First-principles data

YPdIn3 (Pnma) / r²SCAN / Y 4d orbital occupancy per atom 2.0 / centre of gravity of the occupied Y 4d states with respect to the Fermi energy -1.98 eV / Pd 4d orbital occupancy per atom 9.3 / centre of gravity of the occupied Pd 4d states with respect to the Fermi energy -3.52 eV / In 5s orbital occupancy per atom 1.1 / centre of gravity of the occupied In 5s states with respect to the Fermi energy -5.85 eV
K2BaBe2H8 (R-3m, No. 166) / r²SCAN / K 3p orbital occupancy per atom 6.0 / centre of gravity of the occupied K 3p states with respect to the top of the valence band -12.27 eV / Ba 5p orbital occupancy per atom 6.0 / centre of gravity of the occupied Ba 5p states with respect to the top of the valence band -10.94 eV / H 1s orbital occupancy per atom 1.2 / centre of gravity of the occupied H 1s states with respect to the top of the valence band -1.28 eV